First-principles data

* quadruple perovskite V4Cu3AgO12: r2SCAN states at the Fermi level per eV per atom of its element (Ag 4d) 0.037, states at the Fermi level per eV per atom of its element (Cu 3d) 0.26, states at the Fermi level per eV per atom of its element (V 3d) 0.82, states at the Fermi level per eV per atom of its element (O 2p) 0.071
* ZnCu4 [C2/m, No. 12]: r2SCAN mean Bader charge (Cu) -0.05 e, mean Bader charge (Zn) 0.19 e